Computed values

Task: estimate the r²SCAN result for Au4 In1 Y5 in P4/mmm (remark: metallic, and in good metals electrons carry most of the heat).
Answer: Pugh's ductility index (B/G) 2.60, longitudinal sound velocity vL 3.70 km/s, transverse sound velocity 1.87 km/s, mean sound velocity vm 2.09 km/s, θD 217 K and theoretical minimum κL 0.50 W/m-K

Task: estimate the r2SCAN+rVV10 result for C7H9N3O in P2_1/c.
Answer: Bader partial charge averaged over C sites 0.31 e, Bader partial charge averaged over H sites 0.24 e, Bader partial charge averaged over O sites -1.29 e and Bader partial charge averaged over N sites -1.01 e

Q: What does r²SCAN give for Ge6 Nb1 V2 in C222?
A: The magnetisation μ0M is 0.084 T and the Fermi-level spin polarization is 21 %.

Q: What does r²SCAN give for Ga5 La1 Pd2 in Immm?
A: The hyperbolic bandwidth is 0.00 eV and the interband ε2 averaged over 800–2500 nm is 36.

Q: What does r2SCAN+rVV10 give for Ca2 Ir1 La1 in Cmcm?
A: The elastic tensor component C11 is 79.5 GPa, the elastic tensor component C12 is 22.7 GPa, the elastic tensor component C13 is 22.9 GPa, the elastic tensor component C22 is 40.3 GPa, the elastic tensor component C23 is 13.9 GPa and the elastic tensor component C33 is 57.9 GPa.

Q: What does r²SCAN give for SmZn5 in P6/mmm?
A: The E_f is -0.36 eV atom⁻¹.

Task: estimate the r2SCAN+rVV10 result for Ac2 Se6 Tl3 Y1 in C2/m.
Answer: V/N 32.0 Å3/atom

Task: estimate the r²SCAN result for Al3 Pd2 Ru1 in P4/mmm.
Answer: abs. cross section per particle volume (small sphere in water, 400–700 nm) 25 μm²/μm³ and abs. cross section per particle volume (small sphere in water, 700–1350 nm) 7.1 μm²/μm³

Q: What does r²SCAN give for Cu4 P2 Rb1 in R-3m?
A: The Cu 3d partial density of states at the Fermi level per eV per Cu atom is 0.15 and the P 3p partial density of states at the Fermi level per eV per P atom is 0.40.

Q: What does r²SCAN give for reedmergnerite (NaSi3BO8)?
A: The ∂Eg/∂p is 89.4 meV/GPa, the calculated volumetric deformation potential of the energy gap is -6.30 eV, the calculated slope of the minimum direct gap vs. ln(V/V0) is -6.60 eV and the bulk modulus of elasticity is 70.4 GPa.
In experiments on it, the bulk modulus is 69 GPa (reedmergnerite, single crystal, high-pressure X-ray diffraction).

Task: estimate the r²SCAN result for K2 O2 S2 U1 in C2/m.
Answer: principal component of the electric field gradient at the oxygen site 0.98 ×10²¹ V/m², electric field gradient asymmetry η at the oxygen nucleus 0.68, O quadrupolar coupling constant CQ (absolute value) 0.607 MHz, O NQR frequency ν_NQR (highest line) 0.169 MHz, principal component of the electric field gradient at the sulfur site -5.04 ×10²¹ V/m² and electric field gradient asymmetry η at the sulfur nucleus 0.07

Q: What does r²SCAN give for Sc2SbO in Pmmn?
A: The V/N is 18.0 Å3/atom.